First-principles data

Formula	Case	Method	Remark	Change in outward dipole moment per cell from the initial surface to the adsorbed products [e Å]
bare amorphous InGaZnO4	etch step *ZnCl + HCl(g) → *ZnCl-Cl + H (on 1 O) (HCl splitting its H-Cl bond; once the site has reacted with 1 HCl), at a site with one Zn that starts bonded to O at 1.96, O at 1.97, O at 2.05 and Cl at 2.30 Å, 1.16 nm² cell	r2SCAN+rVV10	one patch of a glass that a learned potential made; the reference surface relaxed to a lower form	-0.11